Calculated properties

We ran r2SCAN on Ag2CuInS4 (I-4) and found that its near-Fermi-level density of states (DOS, window half-width ≈ 0.4 eV) is 0.632 states/eV per atom. When the Fe-Mo-Mn compound Fe₂MoMn (Immm, No. 71) is calculated with PBEsol, the atomic volume is 11.9 Å3/atom. When a (001)-oriented surface of barium chromium oxide (BaCrO₄) (Cmcm, No. 63) (d_slab = 15.9 Å) is calculated with PBEsol, the electron affinity (EA) is 4.51 eV. We ran r2SCAN on CsRbCd₈P₄Bi₂ (C2/m, No. 12) (remark: doubtful: it includes the strain energy of another functional's geometry) and found that its formation energy is -0.22 eV per atom. We ran AM05 on a Cl-for-O substitution (site 4 of 4) in SrTiP₂O₈ (C2/c, No. 15) (Cl doping level: 3.12%) and found that its net μ_spin per cell is 1 μ_B and its largest local spin magnetic moment μ_spin is 0.384 μ_B. We ran HSE03 on a (0001)-oriented surface of gallium aluminum phosphide (GaAlP₂) (R3̄m, No. 166) (d_slab = 12.9 Å) (remark: doubtful: it includes the strain energy of another functional's geometry) and found that its surface energy γ is 1.66 J m⁻². We ran PET-OMAD-S (machine-learned potential) on a (010)-oriented surface of iridium palladium germanide (IrPdGe₂) (Pmn2₁, No. 31) (d_slab = 11.1 Å) and found that its surface energy γ is 1.93 J m⁻². We ran HSE06+D3 on SbSeCl (C2/m, No. 12) and found that its calculated Eg^dir is 2.043 eV. When a (100)-oriented surface of Ti-Nb-Zn compound Ti₂NbZn (I4/mmm, No. 139) (d_slab = 5.9 Å) is calculated with PBEsol, the near-Fermi-level density of states (DOS, window half-width ≈ 0.2 eV) is 1.394 states/eV per atom. When Nb₂V₂CN₃ (P3m1, No. 156) is calculated with PBEsol, the near-Fermi-level density of states (DOS, window half-width ≈ 0.4 eV) is 0.414 states/eV per atom. When cassiterite (SnO₂) is calculated with HSE06, the formation energy is -1.73 eV per atom. When it is measured, the formation enthalpy is -138.8 kcal/mol (rutile). We ran r²SCAN+SOC on a (110)-oriented surface of palladium selenide (Pd₃Se) (Cmcm, No. 63) (d_slab = 4.5 Å) and found that its near-Fermi-level density of states (DOS, window half-width ≈ 0.2 eV) is 0.907 states/eV per atom.